Computed values

CoNi3B4 (space group Cm)
functional: r²SCAN
ρ: 7.383 g/cc
average nearest-neighbor distance: 1.929 angstrom
cell parameter a: 5.810 angstrom
unit cell dimension b: 5.935 angstrom
unit-cell edge length c: 3.910 angstrom
interaxial angle β in the conventional cell: 111.8 degrees

NbVMoAl (space group Ama2)
functional: r²SCAN
ρ: 7.152 g/cc
average nearest-neighbor distance: 2.545 angstrom
cell parameter a: 4.972 angstrom
unit cell dimension b: 6.967 angstrom
unit-cell edge length c: 7.152 angstrom
average distance from V to its 14 nearest neighbors: 2.894 angstrom

Ca4Ag2AuBi (space group R-3m)
functional: r²SCAN
ρ: 6.232 g/cc
average nearest-neighbor distance: 3.136 angstrom
cell parameter a: 5.193 angstrom
unit-cell edge length c: 26.76 angstrom
average distance from Ag to its 8 nearest neighbors: 3.229 angstrom
average distance from Au to its 8 nearest neighbors: 3.176 angstrom

Cd2Ta2O7 (space group C2/m)
functional: r²SCAN
ρ: 6.764 g/cc
average nearest-neighbor distance: 1.936 angstrom
cell parameter a: 6.748 angstrom
unit cell dimension b: 9.414 angstrom
unit-cell edge length c: 5.488 angstrom
interaxial angle β in the conventional cell: 100.2 degrees

Cs2NiCl5 (space group I4mm)
functional: r²SCAN
ρ: 3.136 g/cc
average nearest-neighbor distance: 2.573 angstrom
cell parameter a: 7.303 angstrom
unit-cell edge length c: 9.961 angstrom
average distance from Cs to its 10 nearest neighbors: 3.617 angstrom

PtTeSeS3 (space group P1)
functional: rVV10
ρ: 5.944 g/cc
average nearest-neighbor distance: 2.529 angstrom
average distance from Se to its 2 nearest neighbors: 2.720 angstrom
average distance from S to its 2 nearest neighbors: 2.512 angstrom

Mn2Fe2CoPd2Ni (space group Fmmm)
functional: GGA-PBEsol
ρ: 9.197 g/cc
average nearest-neighbor distance: 2.556 angstrom
cell parameter a: 6.974 angstrom
unit cell dimension b: 7.474 angstrom
unit-cell edge length c: 7.649 angstrom
average distance from Fe to its 12 nearest neighbors: 2.606 angstrom

Zr3CoRuSn3 (space group P-62c)
functional: r²SCAN
ρ: 8.368 g/cc
average nearest-neighbor distance: 2.783 angstrom
cell parameter a: 7.368 angstrom
unit-cell edge length c: 6.666 angstrom
average distance from Co to its 9 nearest neighbors: 2.786 angstrom
average distance from Ru to its 9 nearest neighbors: 2.806 angstrom

Sc2CoRuC4 (space group P-4m2)
functional: r²SCAN
ρ: 5.712 g/cc
average nearest-neighbor distance: 1.767 angstrom
average distance from Ru to its 4 nearest neighbors: 2.071 angstrom
average distance from Co to its 4 nearest neighbors: 2.071 angstrom

Ag3SbO4 (space group P-43n)
functional: r²SCAN
ρ: 6.863 g/cc
average nearest-neighbor distance: 2.075 angstrom
cell parameter a: 6.270 angstrom

Ni2CuAg5Al2 (space group Pm)
functional: r²SCAN
ρ: 8.521 g/cc
average nearest-neighbor distance: 2.632 angstrom
cell parameter a: 4.888 angstrom
unit cell dimension b: 2.818 angstrom
unit-cell edge length c: 11.06 angstrom
interaxial angle β in the conventional cell: 98.15 degrees

Sr4SnSiO8 (space group F222)
functional: r²SCAN
ρ: 4.490 g/cc
average nearest-neighbor distance: 1.993 angstrom
cell parameter a: 6.673 angstrom
unit cell dimension b: 10.61 angstrom
unit-cell edge length c: 13.06 angstrom
average distance from Si to its 4 nearest neighbors: 1.660 angstrom

K4Ca4As3P (space group I4mm)
functional: HSE
ρ: 2.394 g/cc
average nearest-neighbor distance: 3.040 angstrom
cell parameter a: 7.202 angstrom
unit-cell edge length c: 15.31 angstrom
average distance from As to its 5 nearest neighbors: 3.023 angstrom
average distance from P to its 5 nearest neighbors: 2.970 angstrom

Re6Fe6AlGa3 (space group Fmm2)
functional: r²SCAN
ρ: 12.97 g/cc
average nearest-neighbor distance: 2.587 angstrom
cell parameter a: 6.303 angstrom
unit cell dimension b: 8.235 angstrom
unit-cell edge length c: 16.66 angstrom
average distance from Ga to its 14 nearest neighbors: 2.774 angstrom

Cs3RbSn4Bi4 (space group Cm)
functional: r²SCAN
ρ: 5.728 g/cc
average nearest-neighbor distance: 3.291 angstrom
cell parameter a: 29.43 angstrom
unit cell dimension b: 4.616 angstrom
unit-cell edge length c: 7.956 angstrom
interaxial angle β in the conventional cell: 105.7 degrees

RbNbI6 (space group R-3)
functional: GGA-PBEsol
ρ: 5.033 g/cc
average nearest-neighbor distance: 2.884 angstrom
cell parameter a: 10.66 angstrom
unit-cell edge length c: 9.445 angstrom
mean I NN distance: 2.745 angstrom

BaAgZn2Pb (space group Imm2)
functional: r²SCAN
ρ: 7.651 g/cc
average nearest-neighbor distance: 2.862 angstrom
average distance from Pb to its 5 nearest neighbors: 2.854 angstrom

Mg7PbS4Se2Te2 (space group I4mm)
functional: r²SCAN
ρ: 4.368 g/cc
average nearest-neighbor distance: 2.634 angstrom
cell parameter a: 5.624 angstrom
unit-cell edge length c: 22.08 angstrom
average distance from Pb to its 6 nearest neighbors: 2.839 angstrom
average distance from Mg to its 6 nearest neighbors: 2.793 angstrom

Hf4TiW (space group Amm2)
functional: r²SCAN
ρ: 12.84 g/cc
average nearest-neighbor distance: 2.860 angstrom
cell parameter a: 3.351 angstrom
unit cell dimension b: 4.834 angstrom
unit-cell edge length c: 15.10 angstrom
average distance from Ti to its 12 nearest neighbors: 3.137 angstrom

RuNi2Pt2Pd (space group I-4m2)
functional: GGA-PBEsol
ρ: 15.01 g/cc
average nearest-neighbor distance: 2.623 angstrom
cell parameter a: 3.718 angstrom
unit-cell edge length c: 22.90 angstrom
average distance from Pt to its 12 nearest neighbors: 2.650 angstrom
average distance from Ni to its 12 nearest neighbors: 2.650 angstrom

Ag2ZnZrSe4 (space group Fmm2)
functional: GGA-PBEsol
ρ: 5.600 g/cc
average nearest-neighbor distance: 2.505 angstrom
average distance from Ag to its 4 nearest neighbors: 2.598 angstrom

Si3GeC2 (space group Cmc2_1)
functional: r²SCAN
ρ: 3.795 g/cc
average nearest-neighbor distance: 1.990 angstrom
cell parameter a: 10.04 angstrom
unit cell dimension b: 5.773 angstrom
unit-cell edge length c: 5.464 angstrom
average distance from C to its 4 nearest neighbors: 1.935 angstrom

SrMg2V2O8 (space group R3m)
functional: HSE
ρ: 3.756 g/cc
average nearest-neighbor distance: 1.798 angstrom
cell parameter a: 5.638 angstrom
unit-cell edge length c: 17.64 angstrom
average distance from Sr to its 6 nearest neighbors: 2.525 angstrom
average distance from Mg to its 6 nearest neighbors: 2.368 angstrom

BaGaAlSeS3 (space group Aem2)
functional: r²SCAN
ρ: 3.623 g/cc
average nearest-neighbor distance: 2.431 angstrom
cell parameter a: 6.015 angstrom
unit cell dimension b: 11.17 angstrom
unit-cell edge length c: 11.16 angstrom
average distance from S to its 2 nearest neighbors: 2.278 angstrom

ZrMoHfTaC2N2 (space group C2/m)
functional: r²SCAN
ρ: 10.91 g/cc
average nearest-neighbor distance: 2.204 angstrom
cell parameter a: 10.47 angstrom
unit cell dimension b: 3.164 angstrom
unit-cell edge length c: 11.15 angstrom
interaxial angle β in the conventional cell: 99.09 degrees

HfVTa4Si4 (space group P4/m)
functional: r²SCAN
ρ: 11.38 g/cc
average nearest-neighbor distance: 2.518 angstrom
cell parameter a: 6.658 angstrom
unit-cell edge length c: 3.506 angstrom
average distance from V to its 4 nearest neighbors: 2.572 angstrom
average distance from Hf to its 4 nearest neighbors: 2.670 angstrom

Ru8SiGe7 (space group R3)
functional: HSE
ρ: 10.04 g/cc
average nearest-neighbor distance: 2.427 angstrom
cell parameter a: 6.816 angstrom
unit-cell edge length c: 16.59 angstrom
average distance from Si to its 13 nearest neighbors: 2.759 angstrom
average distance from Ge to its 13 nearest neighbors: 2.775 angstrom

Pt4AgPdGe2 (space group Cm)
functional: r²SCAN
ρ: 15.16 g/cc
average nearest-neighbor distance: 2.488 angstrom
average distance from Pd to its 13 nearest neighbors: 2.882 angstrom
average distance from Ag to its 13 nearest neighbors: 2.866 angstrom

CoCu4NiAl6 (space group P2/m)
functional: r²SCAN
ρ: 5.975 g/cc
average nearest-neighbor distance: 2.492 angstrom
cell parameter a: 6.477 angstrom
unit cell dimension b: 2.948 angstrom
unit-cell edge length c: 8.192 angstrom
interaxial angle β in the conventional cell: 108.5 degrees

Mg2CdY3PtCu2 (space group Amm2)
functional: r²SCAN
ρ: 6.479 g/cc
average nearest-neighbor distance: 2.824 angstrom
cell parameter a: 4.103 angstrom
unit cell dimension b: 12.66 angstrom
unit-cell edge length c: 7.398 angstrom
average distance from Mg to its 12 nearest neighbors: 3.102 angstrom

Al2Te3 (space group R-3)
functional: r²SCAN
ρ: 5.270 g/cc
average nearest-neighbor distance: 2.798 angstrom
cell parameter a: 6.961 angstrom
unit-cell edge length c: 19.68 angstrom
average distance from Al to its 6 nearest neighbors: 2.806 angstrom
measured: Al2Te3 (defect wurtzite): density 4.5 g/cm³

Zn8Te3Se5 (space group Cm)
functional: HSE06+D3
ρ: 5.343 g/cc
average nearest-neighbor distance: 2.489 angstrom
cell parameter a: 14.32 angstrom
unit cell dimension b: 8.294 angstrom
unit-cell edge length c: 8.421 angstrom
interaxial angle β in the conventional cell: 126.1 degrees